First-principles data

Within r²SCAN+rVV10, MgSiTe3 (R-3) is found to have a shear modulus of 7 GPa and a Young's modulus of 19 GPa. Within r²SCAN+rVV10, LiHfZrIr2CuSn2 (R3m) is found to have a shear modulus of 49 GPa and a Young's modulus of 134 GPa. Within r2SCAN, Ti3BeB5 (Pmma) is found to have a shear modulus of 240 GPa and a Young's modulus of 537 GPa. AcOF (F-43m) was studied in r2SCAN, where its shear modulus equals 50 GPa and its Young's modulus equals 132 GPa. Within r²SCAN+U, FePd9O10 (P2/m) is found to have a shear modulus of 34 GPa and a Young's modulus of 95 GPa. Y4Cr2TaSbO14 (C2/m) was studied in r²SCAN+U, where its shear modulus equals 111 GPa and its Young's modulus equals 281 GPa. In4Sn(PF6)4Cl2 (C2) was studied in r²SCAN+rVV10, where its shear modulus equals 5 GPa and its Young's modulus equals 13 GPa. Within r²SCAN+rVV10, Ba4In2Te2Se5 (P4/mbm) is found to have a shear modulus of 18 GPa and a Young's modulus of 46 GPa.